Calculated properties

Br1 Cl1 Ga1 I1 in P2$_1$/m by DFT (LDA) => calculated band gap 2.4 eV
pyrochlore lutetium dititanate in Fd-3m, -0.5% (001) biaxial strain by DFT-PBEsol (remark: without LO-TO splitting) => highest zone-center phonon 794 cm⁻¹
HfTa3Si2 in Fmm2 by DFT (LDA) => density of states within about 0.4 eV of the Fermi level 0.559 states/eV per atom
In1 K5 O2 S1 in P4/mmm by DFT-HSE06 => density of states within about 0.2 eV of the Fermi level 0.190 states/eV per atom, shear modulus (Hill average) 12.82 GPa, Young's modulus (Hill average) 31.69 GPa, elastic constant C11 37.79 GPa, elastic constant C12 5.51 GPa, elastic constant C13 12.35 GPa